Compound  Space group  Case  measured  Functional  Computed band gap [eV]
wurtzite MgTe  P63mc  -  band gap = 3.49 eV (β, wurtzite, direct)  HSE06@PBE  3.14
tetragonal SnSi2  I-4m2  (100) face, 6.1 Å film with H-terminated surfaces  -  PBE0@PBE  2.32
tetragonal BeZnSe2  I-42d  (110) face, thickness t = 3.9 Å  -  PBE  3.09
wurtzite ZnSe  -  (11-20) face, thickness t = 6.1 Å  bulk ZnSe (wurtzite, P63mc): band gap = 2.83 eV (300 K)  HSE06@PBE  3.16